Calculated properties

H diffusion along the (10-11)[1-210] symmetric tilt grain boundary in hcp Ru by RPBE (remark: the same calculation in r2SCAN missed its lab check) => migration barrier of the interstitial H (along [1-210]) 0.35 eV, migration barrier of the interstitial H (along [10-1-2]) 0.64 eV